DFT-HSE06 run on BaSrTi2O6 in P4/mmm finished: formation energy per atom = -3.25 eV/atom
DFT-r2SCAN run on CaPtCu4 in P-6m2 finished: D_calc = 8.82 g/cm^3, energy relative to competing phases = 25 meV/atom, cohesion energy = 4.21 eV/atom, density of states at the Fermi energy = 0.28 per eV per atom